DFT results

Crystal & Symmetry & Case & Method & Remark & Result \\
\hline
amorphous In-Ga-Zn oxide (In:Ga:Zn = 2:1:1) & - & O atom (bonded to 3 In and 1 Ga; 2.87 Å from the defect) at an O vacancy holding one H (charge +1; as H on metal; the missing O was bonded to 1 In, 1 Ga and 1 Zn; nearest metals Ga at 1.8 Å, In at 2.3 Å, Zn at 2.6 Å, Ga at 3.3 Å and Zn at 3.5 Å) & r2SCAN meta-GGA & such values missed their lab check; a learned potential made the glass & ¹⁷O quadrupole coupling C_Q (eQV_zz/h) 1.90 MHz; electric-field-gradient (EFG) asymmetry η 0.58 \\
reduced-density amorphous InGaZnO$_4$ (ρ = 5.24 g cm⁻³) & - & O atom (neighbours Ga at 1.87 Å (which has 4 O), Ga at 1.88 Å (4 O), In at 2.20 Å (5 O)), defect-free, quenched sample 8 & LAK ΔSCF on r²SCAN geometries & not checked against measurements; a learned potential made the glass & O 1s BE shift vs. mean O BE of the defect-free film 0.65 eV \\
Ag adatom on a free-standing graphene sheet with a C monovacancy edged by 3 N dopants, one on each rim site & - & at the transition state for passing through & r²SCAN+rVV10 & - & sheet distortion energy (E$_{dist}$) 3.39 eV \\
single Cu adatom on Al-substituted Mo(110) (Al in 1/4 of the top layer) & - & - & r²SCAN+rVV10 & this method missed its lab check on metal adatoms; the added element's arrangement is assumed & E$_{ad}$, free-atom reference (negative for exothermic adsorption) -3.654 eV \\
an isolated pair of neutral Ga and Se atoms & - & lowest electronic state found, spin-unrestricted & scalar-relativistic r²SCAN & - & ⟨S²⟩ value at R = 2 Å 0.76 \\
bare Cu(111) & - & reaction HfCp(NMe2)3 → C11H22HfN3* + H* (by C-H scission; HfCp(NMe2)3 = (cyclopentadienyl)tris(dimethylamido)hafnium) at a full inhibitor layer of butylamine (bound by BuNH2 → C4H10N* + ½ H2; 6.1 per nm²), less one molecule per cell,, 1.48 nm² cell & r²SCAN+rVV10 & not checked against measurements; a product has no bond to the surface, and might desorb; a surface atom is drawn up, over an unknown barrier & ΔE, separated reactants → adsorbed products 1.70 eV \\
interstitial H in amorphous In-Ga-O with an In/Ga atomic ratio of 1/1 & - & 180-atom sample no. 6 & DD-PBE0 + transition-state theory with r²SCAN prefactors & a learned potential made the glass; the activation energy is too high, to judge by measurements & lg(D / cm² s⁻¹) at 100 °C for q = +1 -20.7; lg(D / cm² s⁻¹) at 200 °C for q = +1 -16.6; lg(D / cm² s⁻¹) at 300 °C for q = +1 -13.9; lg(D / cm² s⁻¹) at 400 °C for q = +1 -11.9 \\
LiCu2Ge & Fm-3m & - & DFT (PBEsol) & not checked against measurements & A$_{FS}$ (sum of spin-up and spin-down) 33.2 Å⁻²; average Fermi velocity 11.1 ×10⁵ m/s; density of states at the Fermi level 0.230 states/(eV atom) \\